DFT results

[r²SCAN] NaF [P63/mmc]: crystallographic density Dx = 2.86 g/cm³, ΔE vs. competing phases = 46 meV atom⁻¹, atomisation energy per atom = 3.88 eV per atom; vs measured: NaF (Fm-3m): cohesive energy = 181.9 kcal/mol; NaF (phase not stated): density = 2.847 g/cm³ (single crystal, 80 K)